Task: estimate the r²SCAN molecular dynamics result for the recoil ejection of O from the surface of bare wurtzite ZnO(10-10) (kick 50° from the outward normal at a random open azimuth to the O atom, which has 3 O-Zn bonds to the surface and is outermost, 1.34 nm² cell at 0 K) (remark: not checked against measurements).
Answer: estimated asymptotic outward kinetic energy of O for an initial recoil energy of 10.76 eV 0.62 eV and estimated asymptotic outward kinetic energy of O for an initial recoil energy of 14.08 eV 2.16 eV